| Crystal | Functional | Remark | Thermochemical threshold E_th(0 K) [eV] |
|---|---|---|---|
| e + GeH(NH2) → H + Ge(NH2)+ + 2e (dissociative ionization, gas phase) | PBE0-D3(BJ)//ωB97X-D3(BJ) | not checked against measurements | 9.71 |